With DD-PBE0 on HSE06 geometries, we obtain for Ga-site Mn adjacent to N-site As in α-GaN (charge 0, spin 2, about C3v symmetry, nucleus: Mn with 3 N at 1.99 to 2.00 Å and 1 As at 2.31 Å, part of the defect and with the most spin) a net unpaired spin inside the atomic Voronoi polyhedron of 3.877 electrons.